Calculated properties

compound  space group  system  theory  remark  result
Zr–O bond cleavage in Zr(OH)$_3$-OZr(OH)$_3$ (a cluster model of ZrO$_2$) by HF$_2$⁻ in aqueous solution  -  4 further explicit waters, etchant at 1 mol/L, a path on which the metal first binds the new group  LC-ωPBE-D3(BJ)/SMD//B3LYP-D4  this method missed its lab check; includes the metal's uptake of water; the metal may hold too few waters; forms with a further bridge, which can be much lower, were left out  ΔG$_{PC}$ relative to isolated reactants (T = 25 °C) -136.8 kJ/mol
OH-terminated m-HfO$_2$($\bar{1}$11) (terminal OH: 2.3 nm⁻², bridging OH: 2.3 nm⁻²)  -  surface Hf atom (bonded to 6 O, and to F of the adsorbate; 1.6 Å below the adsorbate-free surface's top heavy atom) beside intact adsorbed SiF2, coverage 0.76 per nm²  r2SCAN on r2SCAN+rVV10 geometries  -  ground-state QTAIM charge of Hf 2.68 e; Hf Bader charge (core-hole state, incl. hole charge) 2.81 e
gas-phase reaction Ru(cyclo[CHCHCHCHN])(EtCp) + Si(OH)3(Si(OH)3) → Ru(cyclo[CHCHCHCHN])(Si(OH)3) + Si(OH)3(cyclo[C(CH2CH3)CHCHCHCH])  -  second reactant: a molecular model of an oxygen vacancy, which is an Si-Si bond; surface modeled: silica  ωB97X-D3(BJ)  the new group bends back onto the metal, which a surface may not allow  ΔS$_{rxn}$ at 298 K and 1 bar 15.5 J/(mol K); zero-point vibrational energy contribution to the heat of reaction -3.9 kJ/mol
N_O near the SiO$_2$/Al$_{0.25}$Ga$_{0.75}$N polar-face interfaces  -  1.3 Å into the amorphous SiO2 from interface 1, the metal face, (0001), of Al0.25Ga0.75N against SiO2, at a site bonded to 1 Ga + 2 Si  DFT-r2SCAN  one site in one model; the same calculation in HSE06 missed its lab check  0/-1 CTL relative to the Al$_{0.25}$Ga$_{0.75}$N VBM 1.16 eV
Ni$_2$Al$_3$  P$\bar{3}$m1  chlorine trapped by the aluminum vacancy, the lowest of the inequivalent Al sites, Cl next to 3 Al and 1 Ni, host Ni displaced off the lattice sites  DFT-r2SCAN  -  energy quantum of the softest of the three localised chlorine vibrations with the host held fixed 19 meV; energy quantum of the second-highest of the three localised chlorine vibrations with the host held fixed 21 meV; ħω_max of the three Cl modes (fixed host) 34 meV
Co segregated at the fcc Ir Σ5 (310)[001] symmetric tilt GB  -  substituting for Ir, 1.07 solute atoms per nm²  r2SCAN + Landauer transport  this method missed its lab check on pure metals' clean boundaries; the solute hardly binds there; the solute's site lies off the boundary plane; what a magnetic solute adds depends strongly on the functional; the functionals differ on the solute's moment; may not be converged  RA_↑ 1.61 fΩ m²; spin-down channel area-specific resistance 1.62 fΩ m²
reaction TiCpCl3* → Ti(cyclo[CCHCHCHCH])Cl3* + H* on Si-terminated C54-TiSi2(111) precovered with 13.9 H per nm²  -  1.36 nm² cell  harmonic transition-state theory on rev-vdW-DF2  this method missed its lab check on clean surfaces' barriers; the surface itself rearranges; the layer rearranges into a higher form than its reference, and a lower one may exist; may include a further rebuilding of the surface; no saddle was found on the path; may be too fast, as any rise to the separated fragments isn't counted  log10(k$_f$/s⁻¹) at 200 °C -1.3; log10(k$_f$/s⁻¹) at 300 °C 1.2; log10(k$_f$/s⁻¹) at 400 °C 2.9; common logarithm of the reaction probability per surface collision from the gas phase at 300 °C, layer blocking not included -11.5
gaseous BeCl2  -  name: beryllium dichloride  binary-encounter-Bethe (BEB) theory on Hartree-Fock orbitals with an ωB97M-V threshold  this method missed its lab check  maximum total ionisation cross section by electron impact 7.81 Å²
cleavage of the Ti–O bond by H$_2$O$_2$ (O–O bond retained) in water for the Ti(OH)$_3$-OTi(OH)$_3$ cluster model of TiO$_2$  -  3 further explicit waters, etchant at 1 mol/L, a path on which the metal first binds the new group  LC-ωPBE-D3(BJ)/SMD//B3LYP-D4  this method missed its lab check; includes the metal's uptake of water; the metal may hold too few waters; forms with a further bridge, which can be much lower, were left out  Gibbs energy ΔG at 25 °C of the third intermediate referenced to the separated reactants (uncleaved bond, new ligand other than water at the metal centre) -27.8 kJ/mol; fourth transition-state free energy with respect to infinitely separated reactants (titanium–oxygen bond cleavage, 25 °C) 15.8 kJ/mol
amorphous indium-zinc oxide (1:5 In:Zn)  -  Zn atom (bonded to 4 O at 1.99 to 2.09 Å) (the lower in coupling of 2 such), defect-free, quenched sample 6  HSE06 on r2SCAN geometries  such values missed their lab check; a learned potential made the glass  nuclear quadrupole coupling constant C_Q of ⁶⁷Zn -20.4 MHz
α-cristobalite SiO2(101) with 4.9 single silanols per nm²  -  C atom (in C4H13N2O3Si; bonded to 2 H, N and O) of the adsorbed product of the step O-SiH(NMe2)2* + O3 → O-SiH(NMe2)(NMeCH2-OOOH)* (earlier: SiH(NMe2)3 binds at O-H and loses NMe2 as HNMe2), coverage 0.61 per nm²  HSE06 ΔSCF on r2SCAN+rVV10 geometries  its lab check passed, but had no case like this; the product may have lower forms  BE(C 1s) relative to E$_{vac}$ of the surface prior to adsorption (single-line experimental calibration) 293.08 eV
adsorbed AlH$_2$Cl → adsorbed AlHCl + adsorbed H on η2-CuAl(001) with Al/Cu termination, lattice axes labelled so that b < c < a  -  -  harmonic transition-state theory on r2SCAN+rVV10//rev-vdW-DF2  the same calculation in rev-vdW-DF2 missed its lab check on barriers  log10(k$_f$/s⁻¹) at 200 °C 5.5; log10(k$_f$/s⁻¹) at 300 °C 6.9; log10(k$_f$/s⁻¹) at 400 °C 7.8; lg(k$_{rev}$/s⁻¹) at 300 °C, site-normalised, unit coverages 9.3; log10 of the reaction probability per gas-surface collision at 300 °C 0.0